DFT results

isolated Si⁰–Co⁰ atom pair, lowest electronic state found, positive if the Co end is positive by scalar-relativistic r2SCAN -> dipole moment at a separation of 0.2 Å -5.08 D, dipole moment at a separation of 0.25 Å -2.97 D, dipole moment at a separation of 0.3 Å -2.85 D, dipole moment at a separation of 0.35 Å -2.69 D, dipole moment at a separation of 0.4 Å -0.19 D, dipole moment at a separation of 0.45 Å 1.46 D
InN (indium mononitride), W substitutional on In, with chemical potentials relative to the elements of -1.09 eV for W and 0 eV for In by r2SCAN with HSE06 band edges (remark: an unsure finite-size correction; not checked against measurements) -> formation energy in the +3 charge state with the Fermi level at the valence band maximum -3.50 eV, midgap formation energy -2.48 eV
reaction BH(OH₂)(g) → BH(g) + H₂O(g) by PBE0-D3(BJ)//ωB97X-D3(BJ) (remark: not checked against measurements; a structure keeps a stray imaginary mode; the neutral has a lower form) -> D_0 0.48 eV
N2H4 adsorbed on Ru(0001) precovered with 5.9 NH per nm², 1.02 nm² cell by r2SCAN+rVV10//rev-vdW-DF2 (remark: the same calculation in rev-vdW-DF2 missed its lab check on clean surfaces) -> adsorption energy, with more negative values meaning stronger binding -1.39 eV, adsorption energy difference from the bare surface (positive if weaker) 0.52 eV
Hf(MeCp)2Me(OMe) adsorbed on Si0.5Ge0.5(100)-(2×1), with one H on each dimer atom, coverage 0.41 per nm², intact by RPBE-D3//r2SCAN+rVV10 (remark: not checked against measurements; one random arrangement of the alloy) -> Ead (negative values indicate attraction to the surface) -0.60 eV
m-hafnium(IV) oxide, C-C pair (C(O)–C(O)), charge +1, spin 1/2, on the O site with 3 Hf at a mean 2.08 Å and the O site with 3 Hf at a mean 2.08 Å, about C1 symmetry, nucleus: Hf with 6 O at 2.05 to 2.21 Å and 1 C at 2.36 Å, 2.36 Å from the atom with the most spin by HSE06 (remark: hardly checked against measurements for such a metal; the orbital term is left out, and may be large; the isotropic part lacks core polarization) -> isotropic hyperfine coupling constant of ¹⁷⁷Hf -10.3 MHz, ¹⁷⁷Hf anisotropic hyperfine parameter b (A∥ = a + 2b) 2.08 MHz
4H-carborundum, Co substitutional on Si, on the 2b site with 4 C neighbours at a mean 1.89 Å, with the pure elements as reservoirs by HSE06 (remark: a hybrid suits this metal reservoir poorly; not checked against measurements) -> midgap formation energy 3.80 eV, most stable charge state with the Fermi level at midgap -1 e, formation energy in the +1 charge state with the Fermi level at the valence band maximum 3.33 eV, formation energy in the 0 charge state with the Fermi level at the valence band maximum 4.20 eV, formation energy in the -1 charge state with the Fermi level at the valence band maximum 5.37 eV, formation energy in the -2 charge state with the Fermi level at the valence band maximum 7.21 eV
NH₂/NH-terminated amorphous Si₃N₄ (4.3 NH₂/nm², 4.3 NH/nm²), WF6 adsorbed on a full inhibitor layer of acetic acid (bound by AcOH + NH2* → C2H3O2* + NH3; 4.3 per nm²), less one molecule per cell,, 1.16 nm² cell by transition-state theory on optB88-vdW//r2SCAN+rVV10 (remark: not checked against measurements; one patch of a glass that a learned potential made; the slab has a lower form; with estimated vibrations) -> Arrhenius activation energy for molecular desorption (400 °C) 0.68 eV, log10 of the molecular desorption rate constant in s⁻¹ at 250 °C 10.6, log10 of the molecular desorption rate constant in s⁻¹ at 400 °C 12.1, log10 of the molecular desorption rate constant in s⁻¹ at 550 °C 13.0
electron-impact ion-pair formation from gas-phase TiCl(NH₂)₃ giving Ti(NH₂)₃⁺ and Cl⁻ by PBE0-D3(BJ)//ωB97X-D3(BJ) (remark: not checked against measurements) -> thermochemical threshold Eth(0 K) 7.31 eV
gaseous WHF4 by ωB97M-V//PBE0-D3(BJ) -> spin multiplicity of the ground state 2
alpha-germanium(II) telluride, F in an interstitial position by HSE06 (remark: a lower state may be missing; spin-orbit coupling matters here, and is left out; a charge may not be stable; this method missed its lab check) -> trap level Et − Ev (+1/-1) 0.05 eV, trap depth Ec − Et (+1/-1) 0.67 eV
Cu_i in amorphous W₂N, relaxed from the largest voids, mean over sites by RPBE on r2SCAN geometries (remark: not checked against measurements; a learned potential made the glass; the glass settled further at some sites) -> solution energy with bulk copper as the reference state 0.98 eV
vacancy of Zr in free-standing monolayer ZrNCl (β) by r2SCAN+rVV10 (remark: such values missed their lab check) -> trap level Et − Ev (+2/+1) 0.00 eV, trap depth Ec − Et (+2/+1) 2.19 eV, charge-state transition energy E(+2/+1) on the absolute vacuum scale -6.95 eV, trap level Et − Ev (+1/0) 0.50 eV, trap depth Ec − Et (+1/0) 1.69 eV, charge-state transition energy E(+1/0) on the absolute vacuum scale -6.45 eV
the reaction MoO2(C2H5)F* → MoO2F* + C2H5* on Mo(110) by rev-vdW-DF2 -> length of the breaking Mo-C bond in the transition state 2.72 Å, imaginary frequency of the transition state (magnitude, rigid slab) 114 cm⁻¹, q_ads(TS), net Bader charge -2.01 e, ΔZPE‡ (forward) -0.02 eV
oxygen vacancy (V_O) in amorphous indium zinc oxide with In:Zn = 5:1, 174-atom sample no. 3, Fermi level at the conduction band minimum, against ½O2 by r2SCAN (remark: a learned potential made the glass; not checked against measurements; corrected for the glass's own relaxation) -> formation plus migration energy for long-range diffusion, from the lowest-energy site, charge state +2 2.10 eV
bare TiN(100), tricarbonyl(2,3-dimethylbutadiene)ruthenium adsorbed on a full inhibitor layer of 3-hexyne (bound by hexyne → C6H9* + ½ H2; 2.8 per nm²), less one molecule per cell,, 1.78 nm² cell by transition-state theory on optB88-vdW//r2SCAN+rVV10 (remark: not checked against measurements; its electronic state is in doubt; the adsorbed precursor has a lower state, perhaps behind a barrier; with estimated vibrations) -> Arrhenius activation energy for molecular desorption (250 °C) 1.07 eV, log10 of the molecular desorption rate constant in s⁻¹ at 150 °C 7.6, log10 of the molecular desorption rate constant in s⁻¹ at 250 °C 10.1, log10 of the molecular desorption rate constant in s⁻¹ at 350 °C 11.7
wurtzite ZnO [P63mc], Ag on Zn's site next to interstitial Zn, charge +1, atom: Ag with 5 O at 2.12 to 2.59 Å and 5 Zn at 2.40 to 2.66 Å, part of the defect by HSE06 ΔSCF on r2SCAN geometries (remark: such values missed their lab check, which had only other elements) -> Ag 3d binding energy minus that of silver substituting for zinc in charge state -1 2.46 eV
pristine Cu(111), reaction HfI4 → HfI4* (between the inhibitors) at a full inhibitor layer of acetylacetone (enol) (bound by Hacac → C5H7O2* + ½ H2; 2.7 per nm²), 1.48 nm² cell by optB88-vdW//r2SCAN+rVV10 (remark: not checked against measurements; the inhibitors move aside, over an unknown barrier) -> ΔE, separated reactants → adsorbed products -3.15 eV
the gas-phase dissociation CF3CHF → CF3CF + H, parent molecule: 1,2,2,2-tetrafluoroethyl radical by PBE0-D3(BJ)//ωB97X-D3(BJ) (remark: not checked against measurements) -> D_0 4.31 eV
α-quartz SiO2(0001) with 9.7 geminal silanols per nm², ordered monolayer of the aminosilane C16H21NSi (O-H* + R-SiMe2(NMe2) → O-SiMe2R* + HNMe2, R = biphenyl-4-yl), 3.25 molecules per nm², 2 per cell by rev-vdW-DF2 -> number of adsorbate–surface bonds averaged over the molecules 1 per molecule, average Si–O bond length (molecule–surface) 1.71 Å
a-InGaZnO₄ at a low density of 5.53 g/cm³, Zn atom (bonded to 4 O; 2.66 Å from the defect) at an O vacancy holding two H (charge +2; as one H on metal and a hydroxyl; the missing O was bonded to 4 In; nearest metals In at 2.3 Å, In at 2.3 Å, In at 2.3 Å, In at 2.6 Å and Ga at 3.6 Å) by LAK on r2SCAN geometries (remark: such values missed their lab check; a learned potential made the glass; the sign means little, as η is near 1) -> C_Q(⁶⁷Zn) -10.4 MHz
amorphous Si4O5N2, reaction Si-O + HF → Si-F + H-O of one molecule with one Si-O bond, at one 1.59 Å bond picked as typical, with the attacked Si bonded to 4 O, and the leaving O to 2 Si at an angle of 128° to the bond by rev-vdW-DF2 on r2SCAN+rVV10 geometries (remark: the same calculation in r2SCAN+rVV10 missed its lab check on reaction energies; a learned potential made the glass; the attacked bond doesn't fully break) -> overall reaction energy from the free gas molecule and guest-free glass to the product (negative if downhill) 0.67 eV
unsupported 6-cation-layer Hf₀.₅Zr₀.₅O₂ (001) slab cleaved from the monoclinic P21/c phase, Hf and Zr in alternate planes, with 2 NH3 taken up on each face per 27 Å² cell by one-shot HSE06 on r2SCAN+rVV10 orbitals and geometries (remark: not checked against measurements; the lowest empty level may be a vacuum state; sensitive to the arrangement of H; the k-mesh can miss a band edge) -> electron affinity χ on the side with the higher vacuum level 0.82 eV, E_vac − E_CBM on the side where the vacuum level is lower 0.64 eV, calculated band gap (counting any surface states) 4.28 eV
α-aluminum(III) oxide [R3̄c, #167], Ge substitutional on Al, charge -1, no free-carrier scattering, 1e20 defects/cm³, averaged over directions by HSE06 (partly with r2SCAN force constants) + T-matrix and Boltzmann transport (remark: the same calculation in r2SCAN missed its lab check on dopants that give free carriers; the defect's scattering is probably a little low) -> lattice contribution to thermal conductivity at 300 K including boundary scattering with Lb = 20 nm 10.3 W/mK, lattice contribution to thermal conductivity at 300 K including boundary scattering with Lb = 100 nm 15.7 W/mK, lattice contribution to thermal conductivity at 300 K including boundary scattering with Lb = 1000 nm 22.5 W/mK
the reaction CH2CHCH2* → CH2CHCH* + H* on Al/Co-terminated CoAl(110) by RPBE//rev-vdW-DF2 (remark: not checked against measurements) -> ΔrE for separately adsorbed species 0.00 eV
polar o-ZrO₂ with 6.25% of the cations replaced by Sc and 1.56% of the O sites left vacant as compensation, stress-free, one quasi-random Zr30Sc2O63 cell, single domain, axis 1 the long one and 3 along the polarization as counted from fluorite by PBEsol (remark: not checked against measurements) -> piezoelectric tensor component e33 -1.35 C m⁻², piezoelectric tensor component e31 -1.28 C m⁻², piezoelectric tensor component e32 -1.63 C m⁻², piezoelectric tensor component e15 -0.21 C m⁻², piezoelectric tensor component e24 0.76 C m⁻²
perovskite SrTiO₃ supercell of 4 formula units with 1 Ti replaced by Mg and 1 O removed, lowest arrangement found, stress-free, space group Pm, pseudocubic axes a ≤ b ≤ c by r2SCAN+rVV10 (remark: not checked against measurements; omits the quantum motion that keeps real SrTiO3 non-polar; includes local shifts around the defects) -> average polar shift of Ti in the a direction 0.006 Å, average Ti polar off-centering along b 0.000 Å, average polar shift of Ti in the c direction 0.111 Å
In-Ga-Zn oxide (amorphous, 3:1:2 metal atomic ratio), O atom (bonded to 2 In and 1 Ga at 1.84 to 2.15 Å), defect-free, quenched sample 7 by r2SCAN with semicore states (remark: such values missed their lab check; a learned potential made the glass) -> ¹⁷O quadrupolar coupling constant C_Q 3.58 MHz
a-Si:H with 10 at.% H (H₁₂Si₁₀₈ model), reaction Si-H + H2O → Si-OH + H2 of one molecule with one Si-H bond, at one 1.5 Å bond picked as typical, with the attacked Si bonded to 2 H and 2 Si, and the leaving H to 1 Si by transition-state theory on r2SCAN+rVV10 (remark: not checked against measurements; a learned potential made the glass; may be several orders of magnitude too high; no tunnelling or back reaction) -> decadic logarithm of the rate coefficient in s⁻¹ for a molecule in the site neighbouring the bond at 25 °C -7.9
isolated Na atom on unsupported graphene with a tetravacancy centred on one C site, its three neighbours also missing, at the transition state for passing through by r2SCAN+rVV10 -> out-of-plane distance from the center plane of the sheet 0.00 Å, q_Bader(Na) 0.87 e, Hirshfeld spin moment of Na 0.00 Bohr magnetons, total magnetic moment 0 Bohr magnetons, shortest Na-C distance 2.31 Å, distortion energy of the sheet 0.17 eV
Zn at the coincidence interface of Ru(0001) with bcc Ta(110), substituting on the most compressed Ru site, one solute atom per 0.76 nm², matched at 6:5 surface cells, rotated by 19.5°, Ta strained by 0.2% and -1.8% by r2SCAN (remark: not checked against measurements; an idealized interface, with no sites tried inside the Ta) -> ΔE_seg (bulk Ru substitutional reference, negative = exothermic segregation) -0.09 eV
amorphous In-Ga-Zn oxide (In:Ga:Zn = 2:3:1), O atom (bonded to 3 In and 1 Ga at 1.88 to 2.37 Å), defect-free, quenched sample 2 by r2SCAN (remark: such values missed their lab check; a learned potential made the glass) -> ¹⁷O quadrupolar coupling constant C_Q -2.49 MHz, electric-field-gradient (EFG) asymmetry η 0.65